Computed values

Nb6CN5 (space group P-6m2), Bi substituting for Nb (site 1 of 3), 1 in 24 | MS-PBEl | average DOS within approximately ±0.4 eV of the Fermi level 0.285 states/eV per atom
ZrTi2N3 (space group P-3m1) | mBEEF | average DOS within approximately ±0.4 eV of the Fermi level 0.385 states/eV per atom
BaPt4Ge12 (space group Im-3) | DFT-PBEsol | average DOS within approximately ±0.4 eV of the Fermi level 0.484 states/eV per atom
Ca2TiIr3 (space group P63/mmc), Sc on the Ti site, sublattice concentration 1/6 | DFT-r2SCAN | average DOS within approximately ±0.4 eV of the Fermi level 0.656 states/eV per atom